Calculated properties

## Ag8Cu (P-31m)
SevenNet-l3i5 (machine-learned potential) results
bulk modulus K: 98 GPa

## Ca2Ni3AlSi4 (P-4m2)
HSE06 results
electronic density of states near the Fermi level (within about 0.4 eV): 0.323 states/eV per atom